MgHf2O5 in Cmcm, F-for-O substitution (FO), at (0, 0.05, 0.11), Wyckoff 8f, defect E_form minimized over allowed chemical potentials
functional: r²SCAN with HSE06 band edges
formation energy with Fermi level in mid gap: -0.79 eV

Au4GaGe in P4/mmm
functional: DFT (r2SCAN)
field gradient Vzz (Au): -1.67 ×10²¹ V/m²
field gradient's asymmetry (Au): 0.69
quadrupole coupling size (Au): 22.1 MHz
highest NQR line (Au): 11.9 MHz

CaBi(BO3)2 in R-3
functional: DFT (r2SCAN)
energy above hull: 45 meV/atom
cohesive energy: 5.72 eV/atom
formation energy with spin-orbit coupling: -2.288 eV/atom

cubic RhSi (100)/cubic In2O3 (100) junction
functional: r²SCAN+rVV10
remark: this method failed a lab check: work of separation
work of separation: 1.59 J/m²

In2O2.938Se0.062 in Ia-3, random alloy
functional: hybrid DFT (HSE06)
calculated band gap: 1.74 eV

Bi (0001) in contact with NiSi2 (111)
functional: r²SCAN+rVV10
work of adhesion (at most twice the metal's surface energy): 0.48 J/m²

EuYSi4N7 in P63mc
functional: r²SCAN+U
Curie temperature: 2.4 K
mean field temperature: 3.0 K
Curie Weiss temperature: 3.0 K
magnon bandwidth: 0.29 meV
spin wave stiffness: 1.3 meV Å²
exchange stiffness: 0.02 pJ/m

alpha-BiTaO4, W-for-Ta substitution (WTa), under the most favorable growth conditions for the defect
functional: r²SCAN with HSE06 band edges
remark: further charges may be stable
formation energy with Fermi level at valence band top (charge +1): -2.89 eV
formation energy with Fermi level at valence band top (charge 0): 0.80 eV
formation energy with Fermi level at valence band top (charge -1): 4.54 eV

Zr5Au3S in P63/mcm
functional: DFT (r2SCAN)
field gradient Vzz (Au): 21.7 ×10²¹ V/m²
field gradient's asymmetry (Au): 0.44
quadrupole coupling size (Au): 287 MHz
highest NQR line (Au): 148 MHz

Ni3Te2 in P21/m
functional: DFT (r2SCAN)
lowest plasmon: 17.21 eV

Rb2Au2P2S6 in C2/m
functional: r²SCAN+rVV10
field gradient Vzz (Au): -52.3 ×10²¹ V/m²
field gradient's asymmetry (Au): 0.06

CsICl2 in R-3m
functional: r²SCAN+rVV10 shifted to the HSE06 gap
Abbe number: 20

Tl2TiW3O12 in C2
functional: DFT (r2SCAN)
calculated least direct gap with spin-orbit coupling: 3.27 eV

ordered W0.75Mo0.25S2 in P-6m2
functional: r²SCAN+SOC
remark: The undoped crystal's own electrons and holes change the coefficient by 10 μV/K or more up to 10¹⁸ per cm³ at 900 K, and the second set's often at heavier doping and lower temperature too. Those values hang on the gap, and on giving electrons and holes the same relaxation time. r2SCAN usually makes a gap too narrow. HSE06 gives these bands a gap of 1.29 eV
undoped Seebeck coefficient (a, 600 K): -109 μV/K
undoped Seebeck coefficient (c, 600 K): 474 μV/K
undoped Seebeck coefficient (c, 900 K): 302 μV/K

Ga2TeSeS in Cc
functional: r²SCAN+rVV10
rms displacement at 298 K (Ga, a): 0.111 Å
rms displacement at 298 K (Ga, b): 0.114 Å
rms displacement at 298 K (Ga, c): 0.106 Å
rms displacement at 298 K (Te, a): 0.112 Å
rms displacement at 298 K (Te, b): 0.108 Å
rms displacement at 298 K (Te, c): 0.100 Å

La3Ir2PdSn3 in P-62m
functional: DFT (r2SCAN)
quadrupole coupling size (Ir): 829 MHz
highest NQR line (Ir): 414 MHz
field gradient Vzz (Pd): 1.01 ×10²¹ V/m²
quadrupole coupling size (Pd): 16.1 MHz
highest NQR line (Pd): 4.84 MHz

MoCo3Ga2 in P4/mmm
functional: DFT (r2SCAN)
Curie Weiss temperature: -574 K

cubic MnSe (100)/cubic Si (100) junction
functional: r²SCAN+rVV10
shortest distance across: 2.46 Å

Sr2YSbO6 in P21/c, W-for-Sb substitution (WSb), under the most favorable growth conditions for the defect
functional: r²SCAN with HSE06 band edges
remark: further charges may be stable
formation energy with Fermi level in mid gap: -0.45 eV

RbOs2O6 β-pyrochlore
functional: DFT (r2SCAN)
field gradient Vzz (Os): -8.52 ×10²¹ V/m²
field gradient's asymmetry (Os): 0.27

MgZr3PdPt2In2 in Amm2
functional: DFT (r2SCAN)
field gradient's asymmetry (Pd): 0.17

Fe2NiPt6 in Fmmm
functional: r²SCAN+SOC
magnetic anisotropy constant: 2.19 MJ/m³
magnetic anisotropy energy: 0.58 meV per magnetic atom
magnetic anisotropy field: 6.1 T
magnetic hardness parameter: 1.84
bound on the energy product: 161 kJ/m³

Au(O2)F4 in P-1
functional: r²SCAN+rVV10 shifted to the HSE06 gap
direct absorption at 589 nm: 23 per μm

Zn2V4O9 in P-1
functional: r²SCAN+U shifted to the HSE06 gap
onset of direct absorption at 10 per μm: 0.97 eV